Computed values

Within r2SCAN+U, Co2 F7 [P1] (remark: the magnetic order is undecided) is found to have a magnetic moment per atom of 0.56 μ_B/atom.
Ca1 Hf1 O5 Si1 [C2/c] was studied in PBE, where its magnetic moment per atom equals 0.00 μ_B/atom.
B1 C4 Nb5 [Cmcm] was studied in r2SCAN, where its magnetic moment per atom equals 0.00 μ_B/atom.
Cu2 Hf1 Te3 [C2/m] was studied in PBE, where its magnetic moment per atom equals 0.00 μ_B/atom.
Au5 Cs7 O2 [Immm] was studied in r2SCAN+rVV10, where its magnetic moment per atom equals 0.00 μ_B/atom.
Within r2SCAN+rVV10, cadmium carbodiimide [R3m] is found to have a magnetic moment per atom of 0.00 μ_B/atom.
yttrium indate [Pnma] was studied in r2SCAN, where its magnetic moment per atom equals 0.00 μ_B/atom.
Be2 Ca1 O7 Si2 [Pmn2_1] was studied in r2SCAN, where its magnetic moment per atom equals 0.00 μ_B/atom.
Within r2SCAN+rVV10, Te6ICl2 [Cm] is found to have a magnetic moment per atom of 0.00 μ_B/atom.
silver(I) telluride [Pn-3m] was studied in PBE, where its magnetic moment per atom equals 0.00 μ_B/atom.
LiAs5O12 [P21/m] was studied in PBEsol, where its magnetic moment per atom equals 0.00 μ_B/atom.
Li4SnS4 [I-4] was studied in r2SCAN, where its magnetic moment per atom equals 0.00 μ_B/atom.
Within r2SCAN+U, Ag2 F8 Ti1 [P1] is found to have a magnetic moment per atom of 0.00 μ_B/atom.
Within r2SCAN, F6 Mn2 Zn1 [P4_2/mnm] is found to have a magnetic moment per atom of 0.00 μ_B/atom.
Fe2GeO5 [I41/amd] was studied in PBE+U, where its magnetic moment per atom equals 0.00 μ_B/atom.
Within r2SCAN, Nb1 Se2 Sn1 [P-6m2] is found to have a magnetic moment per atom of 0.00 μ_B/atom.
O4 Pb1 Zr1 [P2/c] was studied in r2SCAN, where its magnetic moment per atom equals 0.00 μ_B/atom.
KMnO2 [C2/m] was studied in r2SCAN+rVV10, where its magnetic moment per atom equals 0.00 μ_B/atom.
Within r2SCAN, Ge3 Nd1 V1 [P6_3/mmc] (remark: 4f moments left out) is found to have a magnetic moment per atom of 0.00 μ_B/atom.
Within r2SCAN+U, iron(III) titanate [Cc] is found to have a magnetic moment per atom of 0.00 μ_B/atom.
KMoF4 [Cmcm] was studied in r2SCAN, where its magnetic moment per atom equals 0.00 μ_B/atom.
ScRhGe2 [Pnma] was studied in r2SCAN, where its magnetic moment per atom equals 0.00 μ_B/atom.
Within PBE, Bi1 K1 Li2 [Fm-3m] is found to have a magnetic moment per atom of 0.00 μ_B/atom.
Within r2SCAN+D4, ZrOSe [P3m1] is found to have a magnetic moment per atom of 0.00 μ_B/atom.